DFT results

We ran transition-state theory on r2SCAN+rVV10 (no better than guessing on published processes) on the initial uptake of bis(ethylcyclopentadienyl)ruthenium after the inhibitor trimethoxy(propyl)silane (100 Pa; a layer with a one-molecule gap in each cell wherever it stays) on bare Ru(0001) vs. a-Ta₂O₅ (4.7 OH/nm²) (at 10 Pa precursor) (remark: this method missed its lab check on sticking probabilities; first steps on ideal surfaces, not a film's selectivity; one patch of a glass that a learned potential made; the limits are for a further step that takes 1 s or no time; the slab has a lower form; this approach missed its lab check on selectivity; uptake on Ta2O5 is rough) and found that its minimum log10 ratio of the uptake rate on Ru(0001) to that on Ta₂O₅ at 150 °C is 5.0 and its upper bound on log10 of the uptake-rate ratio, Ru(0001) to Ta₂O₅, at 150 °C is 14.4.